DFT results

1. pair of neutral Sc and Cu atoms in vacuum, lowest state found, E(AB) − E(A) − E(B): scalar-relativistic LDA (remark: not checked against measurements) potential energy of interaction with the atoms 1.1 Å apart 42.48 eV, potential energy of interaction with the atoms 1.2 Å apart 25.46 eV, potential energy of interaction with the atoms 1.3 Å apart 14.93 eV, potential energy of interaction with the atoms 1.4 Å apart 8.486 eV, potential energy of interaction with the atoms 1.5 Å apart 4.529 eV, potential energy of interaction with the atoms 1.6 Å apart 2.047 eV
2. an isolated pair of neutral K and Hg atoms, lowest electronic state found, relative to the separate atoms: scalar-relativistic r2SCAN (remark: not checked against measurements) potential energy of interaction with the atoms 2.2 Å apart 2.894 eV, potential energy of interaction with the atoms 2.4 Å apart 1.543 eV, potential energy of interaction with the atoms 2.6 Å apart 0.770 eV, potential energy of interaction with the atoms 2.8 Å apart 0.333 eV, potential energy of interaction with the atoms 3 Å apart 0.093 eV, potential energy of interaction with the atoms 3.25 Å apart -0.052 eV
3. pair of neutral Ru and Ba atoms in vacuum, lowest state found, E(AB) − E(A) − E(B): scalar-relativistic CCSD(T) (remark: not checked against measurements) potential energy of interaction with the atoms 1.5 Å apart 22.96 eV, potential energy of interaction with the atoms 1.6 Å apart 12.70 eV, potential energy of interaction with the atoms 1.8 Å apart 2.266 eV, potential energy of interaction with the atoms 2 Å apart -1.243 eV, potential energy of interaction with the atoms 2.2 Å apart -1.784 eV
4. an isolated pair of neutral N and S atoms, lowest electronic state found, relative to the separate atoms: scalar-relativistic CCSD(T) (remark: not checked against measurements) potential energy of interaction with the atoms 0.35 Å apart 786.9 eV, potential energy of interaction with the atoms 0.4 Å apart 558.7 eV, potential energy of interaction with the atoms 0.45 Å apart 409.4 eV, potential energy of interaction with the atoms 0.5 Å apart 309.0 eV, potential energy of interaction with the atoms 0.6 Å apart 189.7 eV, potential energy of interaction with the atoms 0.7 Å apart 118.5 eV
5. pair of neutral Mo and Ta atoms in vacuum, lowest state found, E(AB) − E(A) − E(B): scalar-relativistic PBE0 (remark: not checked against measurements; lacks spin-orbit coupling, which matters here) potential energy of interaction with the atoms 1.1 Å apart 125.1 eV, potential energy of interaction with the atoms 1.2 Å apart 73.68 eV, potential energy of interaction with the atoms 1.3 Å apart 42.19 eV, potential energy of interaction with the atoms 1.4 Å apart 22.83 eV, potential energy of interaction with the atoms 1.5 Å apart 11.13 eV, potential energy of interaction with the atoms 1.6 Å apart 4.331 eV
6. pair of neutral Ne and Pd atoms in vacuum, lowest state found, E(AB) − E(A) − E(B): scalar-relativistic ωB97M-V (remark: not checked against measurements) potential energy of interaction with the atoms 1.1 Å apart 46.33 eV, potential energy of interaction with the atoms 1.2 Å apart 29.27 eV, potential energy of interaction with the atoms 1.3 Å apart 18.45 eV, potential energy of interaction with the atoms 1.4 Å apart 11.63 eV, potential energy of interaction with the atoms 1.5 Å apart 7.348 eV, potential energy of interaction with the atoms 1.6 Å apart 4.659 eV
7. pair of neutral F and Au atoms in vacuum, lowest state found, E(AB) − E(A) − E(B): scalar-relativistic Hartree-Fock (remark: not checked against measurements) potential energy of interaction with the atoms 0.6 Å apart 586.5 eV, potential energy of interaction with the atoms 0.7 Å apart 335.7 eV, potential energy of interaction with the atoms 0.8 Å apart 200.7 eV, potential energy of interaction with the atoms 0.9 Å apart 122.8 eV, potential energy of interaction with the atoms 1 Å apart 75.23 eV, potential energy of interaction with the atoms 1.1 Å apart 45.36 eV
8. pair of neutral W and Re atoms in vacuum, lowest state found, E(AB) − E(A) − E(B): scalar-relativistic LDA (remark: not checked against measurements; lacks spin-orbit coupling, which matters here) potential energy of interaction with the atoms 1.8 Å apart -5.216 eV, potential energy of interaction with the atoms 2 Å apart -6.788 eV
9. pair of neutral B and Bi atoms in vacuum, lowest state found, E(AB) − E(A) − E(B): scalar-relativistic ωB97M-V (remark: not checked against measurements; lacks spin-orbit coupling, which matters here) potential energy of interaction with the atoms 0.8 Å apart 146.3 eV, potential energy of interaction with the atoms 0.9 Å apart 91.60 eV, potential energy of interaction with the atoms 1 Å apart 58.48 eV, potential energy of interaction with the atoms 1.1 Å apart 37.59 eV, potential energy of interaction with the atoms 1.2 Å apart 23.97 eV, potential energy of interaction with the atoms 1.3 Å apart 14.88 eV
10. pair of neutral Co and Bi atoms in vacuum, lowest state found, E(AB) − E(A) − E(B): scalar-relativistic ωB97M-V (remark: not checked against measurements; lacks spin-orbit coupling, which matters here) potential energy of interaction with the atoms 1 Å apart 196.1 eV, potential energy of interaction with the atoms 1.1 Å apart 126.0 eV, potential energy of interaction with the atoms 1.2 Å apart 80.44 eV, potential energy of interaction with the atoms 1.3 Å apart 51.94 eV, potential energy of interaction with the atoms 1.4 Å apart 34.07 eV, potential energy of interaction with the atoms 1.5 Å apart 21.80 eV
11. pair of neutral N and Xe atoms in vacuum, lowest state found, E(AB) − E(A) − E(B): scalar-relativistic CCSD(T) (remark: not checked against measurements) potential energy of interaction with the atoms 0.2 Å apart 7029.5 eV, potential energy of interaction with the atoms 0.25 Å apart 4343.1 eV, potential energy of interaction with the atoms 0.3 Å apart 2864.5 eV, potential energy of interaction with the atoms 0.35 Å apart 1999.5 eV, potential energy of interaction with the atoms 0.4 Å apart 1448.3 eV, potential energy of interaction with the atoms 0.45 Å apart 1065.8 eV
12. pair of neutral N and Au atoms in vacuum, lowest state found, E(AB) − E(A) − E(B): scalar-relativistic CCSD(T) (remark: not checked against measurements) potential energy of interaction with the atoms 1.1 Å apart 31.27 eV, potential energy of interaction with the atoms 1.2 Å apart 17.69 eV, potential energy of interaction with the atoms 1.3 Å apart 9.348 eV, potential energy of interaction with the atoms 1.4 Å apart 4.307 eV, potential energy of interaction with the atoms 1.5 Å apart 1.352 eV, potential energy of interaction with the atoms 1.6 Å apart -0.298 eV
13. isolated neutral Fe–Fe atom pair, lowest state found, E(AB) − E(A) − E(B): scalar-relativistic LDA (remark: not checked against measurements) potential energy of interaction with the atoms 0.6 Å apart 555.1 eV, potential energy of interaction with the atoms 0.7 Å apart 297.5 eV, potential energy of interaction with the atoms 0.8 Å apart 167.5 eV, potential energy of interaction with the atoms 0.9 Å apart 94.70 eV, potential energy of interaction with the atoms 1 Å apart 51.95 eV, potential energy of interaction with the atoms 1.1 Å apart 27.08 eV
14. pair of neutral Se and Ag atoms in vacuum, lowest state found, E(AB) − E(A) − E(B): scalar-relativistic ωB97M-V (remark: not checked against measurements) potential energy of interaction with the atoms 2.2 Å apart -1.919 eV
15. pair of neutral O and Zn atoms in vacuum, lowest state found, E(AB) − E(A) − E(B): scalar-relativistic LDA (remark: not checked against measurements) potential energy of interaction with the atoms 0.125 Å apart 11397.8 eV, potential energy of interaction with the atoms 0.15 Å apart 8202.4 eV, potential energy of interaction with the atoms 0.2 Å apart 4645.5 eV, potential energy of interaction with the atoms 0.25 Å apart 2901.3 eV, potential energy of interaction with the atoms 0.3 Å apart 1952.6 eV, potential energy of interaction with the atoms 0.35 Å apart 1345.6 eV
16. pair of neutral Sc and Mo atoms in vacuum, lowest state found, E(AB) − E(A) − E(B): scalar-relativistic LDA (remark: not checked against measurements) potential energy of interaction with the atoms 0.6 Å apart 867.6 eV, potential energy of interaction with the atoms 0.7 Å apart 514.7 eV, potential energy of interaction with the atoms 0.8 Å apart 299.8 eV, potential energy of interaction with the atoms 0.9 Å apart 176.6 eV, potential energy of interaction with the atoms 1 Å apart 107.0 eV, potential energy of interaction with the atoms 1.1 Å apart 64.85 eV
17. pair of neutral Li and Rh atoms in vacuum, lowest state found, E(AB) − E(A) − E(B): scalar-relativistic CCSD(T) (remark: not checked against measurements) potential energy of interaction with the atoms 1.4 Å apart 2.387 eV, potential energy of interaction with the atoms 1.5 Å apart 1.340 eV, potential energy of interaction with the atoms 1.6 Å apart 0.426 eV, potential energy of interaction with the atoms 1.8 Å apart -0.760 eV, potential energy of interaction with the atoms 2 Å apart -1.494 eV
18. pair of neutral C and Au atoms in vacuum, lowest state found, E(AB) − E(A) − E(B): scalar-relativistic CCSD(T) (remark: not checked against measurements) potential energy of interaction with the atoms 0.5 Å apart 748.8 eV, potential energy of interaction with the atoms 0.6 Å apart 420.8 eV, potential energy of interaction with the atoms 0.7 Å apart 238.1 eV, potential energy of interaction with the atoms 0.8 Å apart 136.3 eV, potential energy of interaction with the atoms 0.9 Å apart 79.03 eV, potential energy of interaction with the atoms 1 Å apart 46.02 eV
19. pair of neutral F and Mn atoms in vacuum, lowest state found, E(AB) − E(A) − E(B): scalar-relativistic PBE0 (remark: not checked against measurements) potential energy of interaction with the atoms 0.125 Å apart 10960.7 eV, potential energy of interaction with the atoms 0.15 Å apart 7947.4 eV, potential energy of interaction with the atoms 0.2 Å apart 4525.2 eV, potential energy of interaction with the atoms 0.25 Å apart 2804.7 eV, potential energy of interaction with the atoms 0.3 Å apart 1867.3 eV, potential energy of interaction with the atoms 0.35 Å apart 1308.9 eV
20. pair of neutral Li and Xe atoms in vacuum, lowest state found, E(AB) − E(A) − E(B): scalar-relativistic LDA (remark: not checked against measurements) potential energy of interaction with the atoms 0.35 Å apart 947.2 eV, potential energy of interaction with the atoms 0.4 Å apart 686.5 eV, potential energy of interaction with the atoms 0.45 Å apart 514.2 eV, potential energy of interaction with the atoms 0.5 Å apart 393.4 eV, potential energy of interaction with the atoms 0.6 Å apart 237.8 eV, potential energy of interaction with the atoms 0.7 Å apart 148.1 eV
21. pair of neutral B and Tl atoms in vacuum, lowest state found, E(AB) − E(A) − E(B): scalar-relativistic r2SCAN (remark: not checked against measurements; lacks spin-orbit coupling, which matters here) potential energy of interaction with the atoms 1.4 Å apart 8.302 eV, potential energy of interaction with the atoms 1.5 Å apart 4.642 eV, potential energy of interaction with the atoms 1.6 Å apart 2.194 eV, potential energy of interaction with the atoms 1.8 Å apart -0.472 eV, potential energy of interaction with the atoms 2 Å apart -1.508 eV
22. an isolated pair of neutral He and Co atoms, lowest electronic state found, relative to the separate atoms: scalar-relativistic Hartree-Fock (remark: not checked against measurements) potential energy of interaction with the atoms 2 Å apart 0.853 eV, potential energy of interaction with the atoms 2.2 Å apart 0.571 eV, potential energy of interaction with the atoms 2.4 Å apart 0.378 eV, potential energy of interaction with the atoms 2.6 Å apart 0.246 eV, potential energy of interaction with the atoms 2.8 Å apart 0.159 eV
23. pair of neutral He and Sn atoms in vacuum, lowest state found, E(AB) − E(A) − E(B): scalar-relativistic r2SCAN (remark: not checked against measurements) potential energy of interaction with the atoms 1.4 Å apart 4.117 eV, potential energy of interaction with the atoms 1.5 Å apart 2.750 eV, potential energy of interaction with the atoms 1.6 Å apart 1.854 eV, potential energy of interaction with the atoms 1.8 Å apart 0.859 eV, potential energy of interaction with the atoms 2 Å apart 0.402 eV, potential energy of interaction with the atoms 2.2 Å apart 0.186 eV
24. pair of neutral Mg and Ge atoms in vacuum, lowest state found, E(AB) − E(A) − E(B): scalar-relativistic MP2 (remark: not checked against measurements) potential energy of interaction with the atoms 0.2 Å apart 7351.1 eV, potential energy of interaction with the atoms 0.25 Å apart 4651.4 eV, potential energy of interaction with the atoms 0.3 Å apart 3044.7 eV, potential energy of interaction with the atoms 0.35 Å apart 2063.9 eV, potential energy of interaction with the atoms 0.4 Å apart 1441.1 eV, potential energy of interaction with the atoms 0.45 Å apart 1036.4 eV
25. pair of neutral Ru and Os atoms in vacuum, lowest state found, E(AB) − E(A) − E(B): scalar-relativistic LDA (remark: not checked against measurements) potential energy of interaction with the atoms 0.4 Å apart 7561.6 eV, potential energy of interaction with the atoms 0.45 Å apart 5244.2 eV, potential energy of interaction with the atoms 0.5 Å apart 3703.7 eV, potential energy of interaction with the atoms 0.6 Å apart 1991.4 eV, potential energy of interaction with the atoms 0.7 Å apart 1138.3 eV, potential energy of interaction with the atoms 0.8 Å apart 660.6 eV
26. an isolated pair of neutral Ca and Ga atoms, lowest electronic state found, relative to the separate atoms: scalar-relativistic MP2 (remark: not checked against measurements) potential energy of interaction with the atoms 0.5 Å apart 1150.0 eV, potential energy of interaction with the atoms 0.6 Å apart 614.8 eV, potential energy of interaction with the atoms 0.7 Å apart 358.8 eV, potential energy of interaction with the atoms 0.8 Å apart 225.5 eV, potential energy of interaction with the atoms 0.9 Å apart 148.2 eV, potential energy of interaction with the atoms 1 Å apart 98.84 eV
27. pair of neutral As and Hf atoms in vacuum, lowest state found, E(AB) − E(A) − E(B): scalar-relativistic r2SCAN (remark: not checked against measurements) potential energy of interaction with the atoms 0.8 Å apart 477.3 eV, potential energy of interaction with the atoms 0.9 Å apart 292.0 eV
28. pair of neutral K and Zn atoms in vacuum, lowest state found, E(AB) − E(A) − E(B): scalar-relativistic CCSD(T) (remark: not checked against measurements) potential energy of interaction with the atoms 3 Å apart 0.199 eV, potential energy of interaction with the atoms 3.25 Å apart 0.061 eV
29. pair of neutral As and Hg atoms in vacuum, lowest state found, E(AB) − E(A) − E(B): scalar-relativistic PBE0 (remark: not checked against measurements) potential energy of interaction with the atoms 2.4 Å apart 0.268 eV, potential energy of interaction with the atoms 2.6 Å apart -0.009 eV, potential energy of interaction with the atoms 2.8 Å apart -0.091 eV
30. pair of neutral In and Bi atoms in vacuum, lowest state found, E(AB) − E(A) − E(B): scalar-relativistic ωB97M-V (remark: not checked against measurements; lacks spin-orbit coupling, which matters here) potential energy of interaction with the atoms 2 Å apart 4.058 eV, potential energy of interaction with the atoms 2.2 Å apart 1.026 eV, potential energy of interaction with the atoms 2.4 Å apart -0.556 eV, potential energy of interaction with the atoms 2.6 Å apart -1.153 eV
31. pair of neutral N and W atoms in vacuum, lowest state found, E(AB) − E(A) − E(B): scalar-relativistic MP2 (remark: not checked against measurements; lacks spin-orbit coupling, which matters here) potential energy of interaction with the atoms 0.8 Å apart 132.6 eV, potential energy of interaction with the atoms 0.9 Å apart 73.26 eV, potential energy of interaction with the atoms 1 Å apart 39.31 eV, potential energy of interaction with the atoms 1.1 Å apart 19.43 eV, potential energy of interaction with the atoms 1.2 Å apart 7.515 eV, potential energy of interaction with the atoms 1.3 Å apart 0.350 eV
32. pair of neutral Be and Re atoms in vacuum, lowest state found, E(AB) − E(A) − E(B): scalar-relativistic r2SCAN (remark: not checked against measurements; lacks spin-orbit coupling, which matters here) potential energy of interaction with the atoms 0.7 Å apart 159.0 eV, potential energy of interaction with the atoms 0.8 Å apart 95.67 eV, potential energy of interaction with the atoms 0.9 Å apart 58.27 eV, potential energy of interaction with the atoms 1 Å apart 36.24 eV, potential energy of interaction with the atoms 1.1 Å apart 22.61 eV, potential energy of interaction with the atoms 1.2 Å apart 14.10 eV